Computed values

AgCaGeY (F-43m) by r²SCAN -> orbital-resolved DOS at EF for Ca 3d (eV⁻¹ per Ca atom) 0.32, orbital-resolved DOS at EF for Y 4d (eV⁻¹ per Y atom) 0.65, orbital-resolved DOS at EF for Ag 4d (eV⁻¹ per Ag atom) 0.020, orbital-resolved DOS at EF for Ge 4s (eV⁻¹ per Ge atom) 0.027, orbital-resolved DOS at EF for Ge 4p (eV⁻¹ per Ge atom) 0.11
CrPd2Se4 (P4122) by r²SCAN -> orbital-resolved DOS at EF for Pd 4d (eV⁻¹ per Pd atom) 0.40, orbital-resolved DOS at EF for Cr 3d (eV⁻¹ per Cr atom) 0.21, orbital-resolved DOS at EF for Se 4p (eV⁻¹ per Se atom) 0.37
MgRu3Sc4 (P4/mmm) by r²SCAN -> orbital-resolved DOS at EF for Sc 3d (eV⁻¹ per Sc atom) 0.45, orbital-resolved DOS at EF for Ru 4d (eV⁻¹ per Ru atom) 0.26
FeNi14Pd (Amm2) by r²SCAN -> orbital-resolved DOS at EF for Fe 3d (eV⁻¹ per Fe atom) 0.44, orbital-resolved DOS at EF for Ni 3d (eV⁻¹ per Ni atom) 1.04, orbital-resolved DOS at EF for Pd 4d (eV⁻¹ per Pd atom) 0.33
PtRhRu (Pmmn) by r²SCAN -> orbital-resolved DOS at EF for Ru 4d (eV⁻¹ per Ru atom) 1.07, orbital-resolved DOS at EF for Rh 4d (eV⁻¹ per Rh atom) 1.59, orbital-resolved DOS at EF for Pt 5d (eV⁻¹ per Pt atom) 0.71
ZrBi2 (I4/mcm) by r2SCAN+rVV10 -> orbital-resolved DOS at EF for Zr 4d (eV⁻¹ per Zr atom) 0.28, orbital-resolved DOS at EF for Bi 6s (eV⁻¹ per Bi atom) 0.015, orbital-resolved DOS at EF for Bi 6p (eV⁻¹ per Bi atom) 0.14
Ga2Sc3 (P4/mbm) by r²SCAN -> orbital-resolved DOS at EF for Sc 3d (eV⁻¹ per Sc atom) 0.83, orbital-resolved DOS at EF for Ga 4s (eV⁻¹ per Ga atom) 0.005, orbital-resolved DOS at EF for Ga 4p (eV⁻¹ per Ga atom) 0.29
Cu3Ga5La2 (Ibam) by r²SCAN -> orbital-resolved DOS at EF for La 5d (eV⁻¹ per La atom) 0.76, orbital-resolved DOS at EF for La 4f (eV⁻¹ per La atom) 0.075, orbital-resolved DOS at EF for Cu 3d (eV⁻¹ per Cu atom) 0.12, orbital-resolved DOS at EF for Ga 4s (eV⁻¹ per Ga atom) 0.032, orbital-resolved DOS at EF for Ga 4p (eV⁻¹ per Ga atom) 0.31
Co3P2Zr (C2/m) by r²SCAN -> orbital-resolved DOS at EF for Zr 4d (eV⁻¹ per Zr atom) 0.32, orbital-resolved DOS at EF for Co 3d (eV⁻¹ per Co atom) 0.52, orbital-resolved DOS at EF for P 3p (eV⁻¹ per P atom) 0.11
La5MnPb3 (Pbcm) by r²SCAN -> orbital-resolved DOS at EF for La 5d (eV⁻¹ per La atom) 0.67, orbital-resolved DOS at EF for La 4f (eV⁻¹ per La atom) 0.074, orbital-resolved DOS at EF for Mn 3d (eV⁻¹ per Mn atom) 0.50, orbital-resolved DOS at EF for Pb 6s (eV⁻¹ per Pb atom) 0.009, orbital-resolved DOS at EF for Pb 6p (eV⁻¹ per Pb atom) 0.15
AuTe2Y (Amm2) by r2SCAN+rVV10 -> orbital-resolved DOS at EF for Y 4d (eV⁻¹ per Y atom) 0.15, orbital-resolved DOS at EF for Au 5d (eV⁻¹ per Au atom) 0.096, orbital-resolved DOS at EF for Te 5s (eV⁻¹ per Te atom) 0.007, orbital-resolved DOS at EF for Te 5p (eV⁻¹ per Te atom) 0.16
Ga2BiAs (R3m) by r2SCAN+rVV10 -> orbital-resolved DOS at EF for Ga 4s (eV⁻¹ per Ga atom) 0.018, orbital-resolved DOS at EF for Ga 4p (eV⁻¹ per Ga atom) 0.031, orbital-resolved DOS at EF for Bi 6s (eV⁻¹ per Bi atom) 0.001, orbital-resolved DOS at EF for Bi 6p (eV⁻¹ per Bi atom) 0.10, orbital-resolved DOS at EF for As 4s (eV⁻¹ per As atom) 0.016, orbital-resolved DOS at EF for As 4p (eV⁻¹ per As atom) 0.037